Relaxed structures from a DFT study of these cases:
- an O dangling bond (backed by one Si) with Cl in place of the O near the interface of amorphous SiO2 on monolayer MoS2
- an O dangling bond (backed by one Si) near the interface of amorphous SiO2 on monolayer MoS2

They can include metastable forms and reference structures, such as a clean host or a free molecule. Learned potentials proposed many of the starting structures, and made any amorphous part.

A periodic cell (ClH7Mo16O85S32Si41), relaxed in r2SCAN+rVV10:
182
Lattice="12.6898 0 0 0 10.9897 0 0 0 22.2049" pbc="T T T"
S 3.934 0.098 1.449
S 10.28 0.092 1.45
S 2.348 2.852 1.449
S 0.763 0.097 1.454
S 7.106 0.096 1.453
S 5.528 2.847 1.452
S 8.7 2.841 1.454
S 11.87 2.847 1.453
S 0.766 5.598 1.46
S 3.939 5.591 1.461
S 7.11 5.586 1.467
S 10.294 5.588 1.468
S 2.362 8.333 1.496
S 5.526 8.336 1.463
S 8.702 8.341 1.462
S 11.861 8.33 1.467
Mo 0.768 1.928 3.008
Mo 3.937 1.934 3.001
Mo 7.112 1.927 3.01
Mo 10.284 1.925 3.01
Mo 2.352 4.678 3.015
Mo 5.522 4.672 3.016
Mo 8.703 4.669 3.015
Mo 11.874 4.677 3.017
Mo 0.76 7.42 3.028
Mo 3.946 7.414 3.026
Mo 7.119 7.422 3.015
Mo 10.281 7.42 3.024
Mo 2.351 10.181 3.017
Mo 5.52 10.177 3.012
Mo 8.691 10.167 3.01
Mo 11.868 10.169 3.01
S 0.762 0.101 4.572
S 3.933 0.117 4.558
S 7.106 0.098 4.57
S 10.27 0.088 4.552
S 2.353 2.842 4.566
S 5.523 2.839 4.567
S 8.701 2.837 4.572
S 11.875 2.846 4.556
S 0.767 5.587 4.58
S 3.939 5.583 4.579
S 7.115 5.586 4.571
S 10.281 5.582 4.574
S 2.354 8.344 4.579
S 5.533 8.338 4.564
S 8.694 8.339 4.578
S 11.865 8.348 4.577
H 4.754 9.063 6.708
O 11.347 1.205 7.091
O 4.601 9.828 7.274
H 10.695 0.546 7.359
O 11.02 3.822 7.698
Cl 11.525 6.76 7.692
H 10.39 8.765 7.737
O 9.678 9.416 7.768
Si 11.771 2.427 8.047
O 0.706 2.647 7.985
O 7.164 9.815 8.055
Si 5.628 10.093 8.485
Si 10.928 5.084 8.708
Si 8.431 9.104 8.761
O 3.148 2.022 8.942
O 5.408 0.632 8.956
O 8.188 7.526 9.031
O 9.406 5.235 9.205
Si 1.592 2.202 9.281
O 5.485 3.189 9.476
O 6.703 5.412 9.489
Si 4.612 1.849 9.632
O 11.401 2.083 9.605
O 5.365 9.084 9.723
O 0.942 0.779 9.796
Si 8.137 6.096 9.762
O 11.997 4.877 9.888
O 8.684 9.762 10.216
Si 5.588 4.568 10.307
O 4.157 5.302 10.28
Si 12.148 0.927 10.466
O 1.365 3.304 10.473
O 1.648 5.907 10.479
O 11.182 10.618 10.453
Si 0.621 4.705 10.809
O 3.439 7.739 10.867
Si 4.45 8.958 11.034
Si 3.106 6.197 11.102
Si 9.688 10.636 11.101
O 9.14 1.185 11.164
O 4.439 1.679 11.236
O 3.529 10.27 11.229
O 8.228 6.078 11.38
O 5.908 4.386 11.897
O 12.424 1.37 12.004
O 10.649 5.937 12.02
Si 3.771 0.562 12.192
O 9.19 3.639 12.179
O 5.45 8.784 12.307
O 7.007 2.144 12.412
Si 8.632 2.126 12.387
O 0.231 4.881 12.391
Si 9.217 5.264 12.361
O 0.814 10.018 12.543
O 9.735 10.055 12.617
O 2.36 1.144 12.713
O 3.116 5.894 12.706
O 12.641 7.529 12.78
Si 0.847 0.617 12.909
Si 11.957 6.074 12.959
Si 6.086 3.298 13.078
O 4.755 0.062 13.383
Si 0.76 8.72 13.504
Si 5.783 9.799 13.534
O 7.296 10.338 13.518
O 9.072 1.327 13.749
O 4.687 2.783 13.736
O 2.28 8.192 13.767
Si 8.845 10.696 13.826
O 8.91 5.581 13.904
Si 2.803 6.684 14.085
O 0.426 0.831 14.444
O 6.911 3.885 14.357
O 11.436 5.997 14.494
O 5.582 9.008 14.917
O 0.085 9.23 14.905
O 1.609 5.985 14.96
O 4.174 6.751 14.959
Si 9.918 6.035 15.081
O 9.32 10.088 15.226
Si 4.089 2.833 15.25
O 2.846 3.831 15.272
O 9.313 7.463 15.54
Si 0.282 10.691 15.594
O 3.584 1.383 15.748
Si 4.852 7.915 15.852
Si 6.799 3.645 15.957
Si 1.818 4.794 16.046
O 5.228 3.392 16.268
O 9.932 4.983 16.306
Si 9.229 8.886 16.297
O 7.642 2.328 16.421
O 11.762 0.172 16.512
O 0.524 3.909 16.507
O 1.646 10.687 16.455
O 3.704 8.68 16.698
O 7.387 4.889 16.823
O 5.946 7.357 16.927
Si 2.691 0.815 16.971
O 7.849 9.116 17.139
O 10.509 8.897 17.261
O 2.448 5.415 17.412
Si 8.87 4.892 17.523
O 9.62 1.075 17.631
O 1.91 2.018 17.712
Si 11.18 0.787 17.881
Si 8.391 2.082 17.852
Si 0.627 3.008 17.881
O 3.655 0.049 18.014
Si 6.673 8.368 17.991
Si 3.863 9.434 18.128
O 11.993 2.152 18.218
O 8.996 3.51 18.351
O 9.181 6.141 18.47
O 5.441 9.282 18.569
O 12.668 8.444 18.675
Si 11.161 9.045 18.73
H 6.801 0.801 18.814
O 7.36 1.564 18.983
Si 2.105 5.217 19.003
O 11.29 10.644 19.046
O 0.978 4.032 19.086
O 2.718 8.825 19.086
O 7.414 7.779 19.3
H 3.926 4.063 19.612
O 1.524 6.569 19.638
Si 1.306 8.168 19.582
Si 8.898 7.197 19.663
O 10.119 8.275 19.721
O 3.439 4.856 19.842
O 0.909 8.801 21.008
O 8.857 6.502 21.111
H 8.05 6.065 21.404
H 1.56 8.76 21.721

A periodic cell (ClH7Mo16O85S32Si41), relaxed in HSE06+D3(BJ):
182
Lattice="12.6898 0 0 0 10.9897 0 0 0 22.2049" pbc="T T T"
S 0.745 0.126 1.483
S 3.915 0.128 1.48
S 7.087 0.126 1.481
S 10.262 0.121 1.477
S 2.329 2.881 1.48
S 5.509 2.876 1.482
S 8.681 2.871 1.482
S 11.852 2.876 1.481
S 0.748 5.626 1.488
S 3.919 5.62 1.49
S 7.091 5.614 1.494
S 10.276 5.617 1.495
S 2.343 8.363 1.525
S 5.506 8.365 1.491
S 8.684 8.37 1.488
S 11.843 8.36 1.493
Mo 0.748 1.957 3.018
Mo 3.919 1.963 3.012
Mo 7.094 1.957 3.02
Mo 10.266 1.954 3.017
Mo 2.333 4.706 3.025
Mo 5.504 4.702 3.026
Mo 8.685 4.698 3.022
Mo 11.855 4.706 3.025
Mo 0.741 7.449 3.035
Mo 3.927 7.443 3.033
Mo 10.263 7.45 3.029
Mo 7.102 7.451 3.021
Mo 2.332 10.21 3.027
Mo 5.501 10.206 3.02
Mo 8.672 10.196 3.016
Mo 11.849 10.199 3.018
S 3.914 0.146 4.549
S 10.252 0.117 4.539
S 11.855 2.876 4.543
S 5.516 8.366 4.548
S 0.743 0.13 4.561
S 7.089 0.127 4.557
S 2.333 2.871 4.557
S 5.505 2.869 4.558
S 8.683 2.867 4.559
S 0.748 5.616 4.568
S 3.92 5.612 4.568
S 7.098 5.616 4.559
S 10.262 5.612 4.56
S 2.334 8.373 4.566
S 8.676 8.368 4.562
S 11.845 8.376 4.562
H 4.823 9.081 6.641
O 11.34 1.227 7.073
O 4.607 9.801 7.24
H 10.692 0.569 7.335
O 11.019 3.829 7.701
Cl 11.56 6.751 7.652
H 10.336 8.666 7.711
O 9.652 9.341 7.748
Si 11.772 2.435 8.037
O 0.703 2.653 7.968
O 7.152 9.812 8.048
Si 5.613 10.089 8.459
Si 10.942 5.102 8.692
Si 8.41 9.091 8.756
O 5.38 0.627 8.919
O 3.141 2.036 8.935
O 8.139 7.529 9.072
O 9.425 5.276 9.187
Si 1.585 2.208 9.262
O 5.487 3.166 9.489
O 6.724 5.368 9.498
Si 4.6 1.835 9.622
O 11.409 2.08 9.591
O 5.341 9.093 9.699
O 0.941 0.782 9.768
Si 8.139 6.087 9.771
O 12.01 4.907 9.87
O 8.689 9.786 10.184
Si 5.603 4.542 10.318
O 4.18 5.283 10.29
Si 12.155 0.925 10.45
O 11.183 10.625 10.447
O 1.35 3.305 10.452
O 1.675 5.896 10.471
Si 0.628 4.712 10.792
O 3.476 7.711 10.879
Si 4.463 8.948 11.026
Si 3.127 6.176 11.106
Si 9.687 10.64 11.086
O 9.145 1.187 11.164
O 4.429 1.638 11.22
O 3.518 10.235 11.243
O 8.236 6.048 11.386
O 5.916 4.363 11.907
O 12.445 1.353 11.986
O 10.65 5.924 12.022
Si 3.768 0.533 12.187
O 9.21 3.626 12.2
O 5.491 8.797 12.275
O 7.03 2.144 12.437
Si 8.649 2.117 12.396
O 0.235 4.887 12.37
Si 9.227 5.249 12.371
O 0.82 9.998 12.547
O 9.718 10.041 12.592
O 2.365 1.115 12.721
O 3.119 5.869 12.705
O 12.621 7.527 12.781
Si 0.849 0.596 12.902
Si 11.958 6.066 12.951
Si 6.106 3.294 13.098
O 4.761 0.047 13.371
Si 0.758 8.702 13.505
Si 5.793 9.793 13.521
O 7.301 10.335 13.54
O 9.095 1.305 13.745
O 4.717 2.771 13.757
O 2.265 8.15 13.766
Si 8.854 10.679 13.817
O 8.927 5.572 13.912
Si 2.803 6.653 14.084
O 0.406 0.815 14.428
O 6.924 3.893 14.371
O 11.449 5.971 14.486
O 4.177 6.733 14.944
O 5.568 8.988 14.888
O 0.099 9.218 14.905
O 1.629 5.942 14.968
Si 9.939 6.023 15.083
O 9.346 10.064 15.206
Si 4.126 2.822 15.27
O 2.866 3.794 15.287
O 9.349 7.453 15.536
Si 0.308 10.679 15.582
O 3.651 1.372 15.783
Si 4.858 7.896 15.831
Si 6.822 3.648 15.969
Si 1.841 4.758 16.056
O 5.254 3.403 16.28
O 9.956 4.986 16.317
Si 9.246 8.874 16.286
O 7.656 2.325 16.422
O 1.697 10.68 16.394
O 11.819 0.145 16.539
O 0.552 3.874 16.524
O 3.716 8.649 16.691
O 7.42 4.879 16.84
O 5.962 7.342 16.892
Si 2.725 0.787 16.968
O 7.856 9.098 17.109
O 10.509 8.892 17.269
O 2.47 5.379 17.417
Si 8.902 4.875 17.536
O 9.658 1.073 17.591
O 1.927 1.971 17.713
Si 8.424 2.064 17.836
Si 11.205 0.771 17.884
Si 0.659 2.972 17.893
O 3.659 0.003 18.02
Si 6.686 8.346 17.96
Si 3.871 9.391 18.122
O 12.023 2.127 18.236
O 9.03 3.485 18.344
O 9.214 6.097 18.512
O 5.45 9.242 18.553
O 12.669 8.448 18.695
Si 11.16 9.037 18.737
H 6.847 0.773 18.798
O 7.412 1.526 18.972
Si 2.121 5.196 19.005
O 1.023 3.989 19.097
O 2.725 8.78 19.073
O 11.276 10.634 19.054
O 7.432 7.752 19.26
H 3.966 4.099 19.637
O 1.502 6.541 19.613
Si 1.311 8.142 19.581
Si 8.905 7.181 19.668
O 10.123 8.26 19.722
O 3.456 4.877 19.856
O 0.952 8.757 21.021
O 8.831 6.527 21.131
H 8.017 6.115 21.426
H 1.601 8.68 21.728
